* low quartz (silica), defect pair of aluminum on the silicon site and carbon on the silicon site, charge -1, C1 symmetry, local vibrational mode: the 3rd highest of 5, in a phonon gap: PBEsol at r2SCAN's lattice (remark: its lab check passed, but had no case like this) vibrational frequency in the harmonic approximation 942 cm^-1
* MoO3(010) (α phase, bare surface), ligand transfer O* + CF4 → O-CF3* + F*, which hands F to a top Mo atom (originally bonded to 6 O), 1.29 nm² cell: r2SCAN+rVV10 (remark: the slab may be too thin) length of the F–Mo bond formed in the reaction, in the product geometry 1.88 Å, length of the C–O bond formed in the reaction, in the product geometry 1.36 Å
* amorphous InZnO_x (In/Zn = 1/2), O atom (neighbours Zn at 2.03 Å (which has 5 O), In at 2.09 Å (3 O), In at 2.11 Å (5 O), Zn at 2.14 Å (4 O); 2.93 Å from the defect) at an O vacancy (charge 0; the missing O was bonded to 3 In and 1 Zn; nearest metals In at 1.2 Å, Zn at 2.1 Å, In at 2.3 Å, In at 3.1 Å and In at 3.2 Å): LAK on r2SCAN geometries (remark: such values missed their lab check; a learned potential made the glass; the structure isn't a minimum in HSE06; the sign means little, as η is near 1) C_Q (e²qQ/h) of ¹⁷O 2.48 MHz, quadrupolar asymmetry parameter ηQ 0.93
* monoclinic (P21/c) HfO2 with Sn on 3.12% of the cation sites, stress-free, one quasi-random Hf31SnO64 cell: r2SCAN+rVV10 (remark: not checked against measurements) E − E_Pca2_1 -41.9 meV per formula unit